Within LDA on r2SCAN geometries, the intrinsic I$_{1}$ fault on the (0001) plane in InN (space group #186) (with 10×10²⁰ free holes per cm³) (remark: not checked against measurements) is found to have a planar fault energy of 33.5 mJ/m².